Simulation summary

| crystal | space group | case | functional | remark | integrated spin magnetization in the atom's Voronoi volume [electrons] |
|---|---|---|---|---|---|
| alpha-Al2O3 | R-3c | Cl on O's site next to Zn on Al's site, charge +1, spin 1/2, about C1 symmetry, nucleus: Cl with 3 Al at 2.14 to 2.25 Å and 1 Zn at 2.41 Å, part of the defect, 2.7 Å from the atom with the most spin | r²SCAN on HSE06 geometries | - | 0.008 |
| quartz-type GeO2 | - | vacancy–F defect pair (V_Ge–F_O), charge 0, spin 1/2, about C1 symmetry, nucleus: F with 1 Ge at 1.71 Å, part of the defect, 2.91 Å from the atom with the most spin | PBEsol on HSE06 geometries | - | 0.000 |
| orthorhombic HfO2 | No. 29 | Lu at the Hf position (Lu_Hf), charge 0, spin 1/2, about C1 symmetry, nucleus: Hf with 7 O at 2.03 to 2.21 Å, 2.18 Å from the atom with the most spin | PBEsol on HSE06 geometries | a lower, rearranged state exists; the defect's images may have set the spin's place; the electron may be partly the host's own | -0.011 |
| hafnon (HfSiO4) | - | Y–Y defect pair (Y_Hf–Y_Hf), charge 0, spin 1, about C2h symmetry, nucleus: Y with 8 O at 2.13 to 2.45 Å, part of the defect, 2.35 Å from the atom with the most spin, mean of 2 alike | r²SCAN on HSE06 geometries | - | -0.010 |